First-principles data

CsK3Au2P2 (Pm)
functional: r2SCAN
remark: doubtful
mean electronic relative permittivity: 6.110
long-wavelength refractive index (mean over directions): 2.472

TiNbMo6 (Amm2)
functional: r2SCAN
electron-phonon coupling constant λ: 0.284
electrons' mean free path at 300 K: 13.99 nm

Ga7P2As2Sb3 (R3m)
functional: HSE06
energy of formation: -0.32 eV/atom

BaSrCa2P2O (I4mm), +0.5% uniaxial strain along [001]
functional: TM
energy relative to the unstrained cell: 0.132 meV/atom
uniaxial stress, positive in tension: 0.462 GPa

NbAuLi (Cmme), constrained to the NbAuAg lattice
functional: LDA
density of states within about 0.2 eV of the Fermi level: 0.481 states/eV per atom

Cs2AuH5 (I4mm)
functional: PET-OMAD-S (machine-learned potential)
lowest optical phonon at the zone centre (negative if imaginary): 48.90 cm⁻¹

Ta2CoAl3 (R-3m), +1% uniaxial strain along [11-20]
functional: SevenNet-l3i5 (machine-learned potential)
remark: without LO-TO splitting
top optical phonon: 586 cm-1

Co2Fe3 (C2/m)
functional: N12
volume: 11.0 Å³/atom